First-principles data

Task: estimate the AM05 result for Zr2N2Se [P63/mmc] (-1% biaxial strain in the (0001) plane).
Answer: total energy per atom referenced to zero strain 3.326 meV/atom and mean biaxial stress (tension positive) -3.478 GPa

Q: What does PET-OMat-S (machine-learned potential) give for B6Hf2Y [P6/mmm]?
A: The Hill-averaged shear modulus G_H is 217.8 GPa, the aggregate Young's modulus Y (VRH) is 484.2 GPa, the elastic stiffness c11 is 512.6 GPa, the elastic stiffness c12 is 34.55 GPa, the elastic stiffness c13 is 92.76 GPa and the elastic stiffness c33 is 405.9 GPa.

Task: estimate the HSE06 result for Ta3VRh4 [I4/mmm].
Answer: V/N 15 Å3/atom

Task: estimate the MGGAC result for Cs2S4SnTh [P2/m].
Answer: CBM effective mass 0.69 m₀

Task: estimate the SOGGA11 result for BiScSe [I4/mmm].
Answer: Hill-averaged shear modulus G_H 26.70 GPa, aggregate Young's modulus Y (VRH) 70.80 GPa, elastic stiffness c11 120.5 GPa, elastic stiffness c12 78.12 GPa, elastic stiffness c13 24.29 GPa and elastic stiffness c33 123.3 GPa

Task: estimate the BLYP result for cubic antiperovskite Ca3GeO [Pm-3m] (at 8 GPa).
Answer: lowest zone-centre optic mode frequency (negative when imaginary) 117.4 cm⁻¹

Q: What does PBEsol give for Cd6SeTe5 [Cm] (+1.5% biaxial strain parallel to (010)) (remark: without LO-TO splitting)?
A: The highest-frequency Γ mode without LO–TO splitting is 169 cm⁻¹.

Task: estimate the HSE06 result for AsBeCaH [P3m1].
Answer: V/N 15 Å3/atom

Q: What does PBEsol give for Li2N2Sn [P-3m1]?
A: The low-frequency dielectric constant is 17.

Task: estimate the HSE06 result for CaCu2Sn2 [C2/m] (-0.5% uniaxial strain along [001]).
Answer: average DOS within approximately ±0.2 eV of the Fermi level 0.282 states/eV per atom

Task: estimate the MACE-MPA-0 (machine-learned potential) result for AlN7Sc5Y [R3m] (-3% uniaxial deformation along [1-100], cell otherwise fixed).
Answer: lowest zone-centre optic mode frequency (negative when imaginary) 87.92 cm⁻¹

Q: What does PBEsol give for F6MoNaTl2 [Fm-3m]?
A: The E_f is -2.2 eV atom⁻¹.

Q: What does r²SCAN give for BaSrMgMoO6 [F-43m]?
A: The V/N is 13 Å3/atom.

Q: What does HISS give for BrF2Rb [P6_3/mmc] (+2% biaxial strain parallel to (0001)) (remark: without LO-TO splitting)?
A: The highest-frequency Γ mode without LO–TO splitting is 520 cm⁻¹.

Task: estimate the optB88-vdW result for HfO5TeTiZr [P1].
Answer: calculated minimum direct band gap 1.448 eV

Task: estimate the LDA result for strontium selenate [I4_1/a].
Answer: calculated band gap 3.7 eV

Q: What does WC give for WPd3 [I4/mmm] (at 5 GPa)?
A: The V/N is 14 Å3/atom.

Task: estimate the r²SCAN result for AgAl3Ru4Ti2 [P4mm].
Answer: volumetric mass density 7.968 g cm⁻³, average nearest-neighbour interatomic distance 2.592 Å, unit-cell edge length a 3.047 Å, c 15.46 Å and mean distance between the silver site and the 14 closest atoms 2.969 Å

Task: estimate the MS-PBEl result for AuBa2P2Pd [P-6m2] (pressurized to 6 GPa) (remark: doubtful: the average over energy may be far from the value at the Fermi level itself, and can even change the other way).
Answer: average DOS within approximately ±0.2 eV of the Fermi level 0.184 states/eV per atom

Task: estimate the PET-OMAD-S (machine-learned potential) result for half-Heusler CoSnTa.
Answer: Hill-averaged shear modulus G_H 79.38 GPa, aggregate Young's modulus Y (VRH) 205.6 GPa, elastic stiffness c11 308.9 GPa, elastic stiffness c12 96.66 GPa, elastic stiffness c44 65.27 GPa and ν (Hill average) 0.295

Q: What does HSE06 give for RbAgTe [P-6m2] (on the lattice of CsAgTe)?
A: The calculated band gap is 1.0 eV.

Task: estimate the HSE06 result for AgPdSn [Amm2].
Answer: average DOS within approximately ±0.4 eV of the Fermi level 0.271 states/eV per atom

Task: estimate the MACE-MPA-0 (machine-learned potential) result for MoWZr [I4mm] (remark: without LO-TO splitting).
Answer: highest-frequency Γ mode without LO–TO splitting 212 cm⁻¹

Task: estimate the r²SCAN result for CdMg2O6Zn3 [P3m1] (+1.6% biaxial strain parallel to (10-10)).
Answer: V/N 10 Å3/atom